First-principles data

* Fe2 Pd1 Zr6 (Immm, No. 71): r2SCAN meta-GGA plasma frequency ωp 1.91 eV, root-mean-square Fermi velocity 1.76 ×10⁵ m/s, ρλ 25.7 ×10⁻¹⁶ Ω m², ωp,min 1.76 eV, largest principal value of ωp 2.13 eV, ρλ along the most favorable axis 21.0 ×10⁻¹⁶ Ω m²
* Co1 Mn2 O9 Sr3 (C2/m, No. 12): r2SCAN+U plasma frequency ωp 1.72 eV, root-mean-square Fermi velocity 2.32 ×10⁵ m/s, ρλ 41.0 ×10⁻¹⁶ Ω m², ωp,min 1.61 eV, largest principal value of ωp 1.83 eV, ρλ along the most favorable axis 38.2 ×10⁻¹⁶ Ω m²
* B1 La2 Pd6 Sn1 (R-3m, No. 166): r2SCAN meta-GGA plasma frequency ωp 2.85 eV, root-mean-square Fermi velocity 2.92 ×10⁵ m/s, ρλ 20.0 ×10⁻¹⁶ Ω m², ωp,min 2.29 eV, largest principal value of ωp 3.73 eV, ρλ along the most favorable axis 11.8 ×10⁻¹⁶ Ω m²
* La1 P2 Pt2 (P4/nmm, No. 129): r2SCAN meta-GGA plasma frequency ωp 3.81 eV, root-mean-square Fermi velocity 6.41 ×10⁵ m/s, ρλ 22.5 ×10⁻¹⁶ Ω m², ωp,min 2.66 eV, largest principal value of ωp 4.27 eV, ρλ along the most favorable axis 17.6 ×10⁻¹⁶ Ω m²
* La1 Mg1 Pt1 (P-62m, No. 189): r2SCAN meta-GGA plasma frequency ωp 3.21 eV, root-mean-square Fermi velocity 3.40 ×10⁵ m/s, ρλ 17.8 ×10⁻¹⁶ Ω m², ωp,min 2.81 eV, largest principal value of ωp 3.89 eV, ρλ along the most favorable axis 12.2 ×10⁻¹⁶ Ω m²
* Bi1 In1 Sn2 (I-42d, No. 122): r2SCAN+rVV10 plasma frequency ωp 1.58 eV, root-mean-square Fermi velocity 5.69 ×10⁵ m/s, ρλ 117 ×10⁻¹⁶ Ω m², ωp,min 1.57 eV, largest principal value of ωp 1.60 eV, ρλ along the most favorable axis 116 ×10⁻¹⁶ Ω m²
* Ba2SbSe3 (Immm): r2SCAN+rVV10 plasma frequency ωp 2.54 eV, root-mean-square Fermi velocity 6.55 ×10⁵ m/s, ρλ 52.3 ×10⁻¹⁶ Ω m², ωp,min 0.26 eV, largest principal value of ωp 3.18 eV, ρλ along the most favorable axis 34.1 ×10⁻¹⁶ Ω m²
* Cu1 Pt4 Zn1 (P4/mmm, No. 123): r2SCAN meta-GGA plasma frequency ωp 6.75 eV, root-mean-square Fermi velocity 6.49 ×10⁵ m/s, ρλ 7.69 ×10⁻¹⁶ Ω m², ωp,min 4.94 eV, largest principal value of ωp 7.49 eV, ρλ along the most favorable axis 6.30 ×10⁻¹⁶ Ω m²
* Ca2 H6 Pd1 (I4/mmm, No. 139): r2SCAN meta-GGA plasma frequency ωp 4.55 eV, root-mean-square Fermi velocity 10.9 ×10⁵ m/s, ρλ 26.0 ×10⁻¹⁶ Ω m², ωp,min 0.73 eV, largest principal value of ωp 5.55 eV, ρλ along the most favorable axis 17.5 ×10⁻¹⁶ Ω m²
* Ti2Co12P7 (P-6): r2SCAN meta-GGA plasma frequency ωp 0.84 eV, root-mean-square Fermi velocity 0.84 ×10⁵ m/s, ρλ 65.1 ×10⁻¹⁶ Ω m², ωp,min 0.71 eV, largest principal value of ωp 1.05 eV, ρλ along the most favorable axis 39.2 ×10⁻¹⁶ Ω m²
* Fe8 Sc3 Ta1 (R3m, No. 160): r2SCAN meta-GGA plasma frequency ωp 2.57 eV, root-mean-square Fermi velocity 3.11 ×10⁵ m/s, ρλ 25.9 ×10⁻¹⁶ Ω m², ωp,min 2.46 eV, largest principal value of ωp 2.62 eV, ρλ along the most favorable axis 25.1 ×10⁻¹⁶ Ω m²
* Fe3 Si1 Zr2 (P63/mmc, No. 194): r2SCAN meta-GGA plasma frequency ωp 2.80 eV, root-mean-square Fermi velocity 3.18 ×10⁵ m/s, ρλ 21.8 ×10⁻¹⁶ Ω m², ωp,min 2.26 eV, largest principal value of ωp 3.66 eV, ρλ along the most favorable axis 13.3 ×10⁻¹⁶ Ω m²
* Pt1 Rh3 Ru2 (Cmcm, No. 63): r2SCAN meta-GGA plasma frequency ωp 5.77 eV, root-mean-square Fermi velocity 4.04 ×10⁵ m/s, ρλ 6.46 ×10⁻¹⁶ Ω m², ωp,min 4.75 eV, largest principal value of ωp 6.82 eV, ρλ along the most favorable axis 4.65 ×10⁻¹⁶ Ω m²
* Ca2Cu3Si (R-3m): r2SCAN meta-GGA plasma frequency ωp 4.94 eV, root-mean-square Fermi velocity 6.19 ×10⁵ m/s, ρλ 13.4 ×10⁻¹⁶ Ω m², ωp,min 4.39 eV, largest principal value of ωp 5.88 eV, ρλ along the most favorable axis 9.93 ×10⁻¹⁶ Ω m²
* Cu3 Rh1 Zr4 (R-3m, No. 166): r2SCAN meta-GGA plasma frequency ωp 3.38 eV, root-mean-square Fermi velocity 3.00 ×10⁵ m/s, ρλ 14.9 ×10⁻¹⁶ Ω m², ωp,min 3.04 eV, largest principal value of ωp 3.53 eV, ρλ along the most favorable axis 14.6 ×10⁻¹⁶ Ω m²
* B2 Fe5 Zr1 (Immm, No. 71): r2SCAN meta-GGA plasma frequency ωp 3.45 eV, root-mean-square Fermi velocity 4.09 ×10⁵ m/s, ρλ 18.1 ×10⁻¹⁶ Ω m², ωp,min 3.22 eV, largest principal value of ωp 3.76 eV, ρλ along the most favorable axis 16.0 ×10⁻¹⁶ Ω m²